{"compound": "4H-SiC", "space_group": "P6_3mc", "system": "C antisite on the Si site, 4H polytype, charge 0, C3v symmetry", "method": "PBEsol at r2SCAN's lattice", "average distance between the defect C atom and 4 neighboring C atoms [Å]": 1.660}